Computed values

According to PBEsol, Ba3MgAg2 (P4/mmm, no. 123) has an elastic tensor component C33 of 31.43 GPa, an elastic tensor component C44 of 14.03 GPa, a ν_H of 0.285, an aggregate compressional wave velocity V_P of 2.709 km s⁻¹, a shear sound speed (polycrystalline) of 1.486 km s⁻¹ and a Debye temperature from elastic constants of 151.7 K.

At the SevenNet-0+D3(BJ) (machine-learned potential) level, MgZnSiO4 (P2/m) shows an E_f of -2.38 eV/atom.

At the HSE06 level, a (1 0 0)-oriented HfZrTa2Si2 surface (I4mm, no. 107) (slab thickness = 9.5 Å) shows a workfunction of 4.02 eV.

According to PBEsol, a (1 0 0)-oriented CaCoNiGe2 surface (I-4m2, no. 119) (slab thickness = 5.9 Å) has a workfunction of 3.99 eV.

According to PET-OMat-S (machine-learned potential), a neutral Sb-on-In antisite (site 2 of 3) in In3AlAs2Sb2 (P1) (32-atom cell, from the pure elements) has an E_form of 1.29 eV.

At the PET-OMAD-S (machine-learned potential) level, a (11-20)-oriented LiLuTe2 surface (R-3m, no. 166) (slab thickness = 6.3 Å) shows a γ_surf of 0.61 J/m².

According to PBEsol+DMFT, Ca7ZnRu2O12 (R32, no. 155) has a maximum long-time d-shell magnetic moment in the paramagnetic phase of 1.675 Bohr magnetons and a maximum short-time (τ = 0) d-shell moment of 2.034 Bohr magnetons.

According to r2SCAN, a (1 0 0)-oriented Hf4Fe surface (I4/m, no. 87) (slab thickness = 7.7 Å) has a γ_surf of 2.10 J/m².

At the r2SCAN level, Sc4Pt2PdAg (R-3m) shows a density of states within about 0.4 eV of the Fermi energy of 0.640 states/eV per atom.

According to PBEsol, the Sb_S defect (site 3 of 3) in Ca6S5 (C2/m, no. 12) (1-in-15 replacement) has a total spin magnetic moment of the cell of 1 Bohr magnetons and a largest local spin magnetic moment μ_spin of 0.020 Bohr magnetons.

According to LDA, the neutral Se_S defect (site 3 of 5) in Ga8Se3S5 (P3m1, no. 156) (48-atom host supercell) has a calculated widest DOS gap near the Fermi level E_F of 1.091 eV and a calculated gap between the highest occupied and lowest unoccupied levels of 1.091 eV.

At the HSE06 level, KHBr2 (I4/mcm, no. 140) shows a volume of 28.9 Å³/atom.